rev-vdW-DF2 gives the band of the rock of CH3 bonded to C (the 3rd highest in wavenumber of 5 such; one mode per cell) at the reacting site after the step O-HfCl3* + tBuOH → O-HfCl2(OtBu)* + HCl (earlier: HfCl4 binds at O-H and loses Cl as HCl) on α-cristobalite SiO2(101) surface with 4.9 single silanol groups per nm² (cell covering 1.6 square nanometres) (remark: such values missed their lab check in r2SCAN+rVV10; the product may have lower forms) a wave number (harmonic) of 932 1/cm.